PtBa₂K₂ [P3m1]; r²SCAN+rVV10, from the optical spectrum; plasma frequency ω_p of the free electrons: 2.73 eV
Li2Cd2Al [R-3m]; r²SCAN, from the optical spectrum; plasma frequency ω_p of the free electrons: 6.21 eV
AuLiAs [F4̄3m]; r²SCAN, from the optical spectrum; plasma frequency ω_p of the free electrons: 6.18 eV
Au₂Ca [P6/mmm], wavelength: 633, thickness: 10; PBEsol, from the optical spectrum; plasma frequency ω_p of the free electrons: 5.96 eV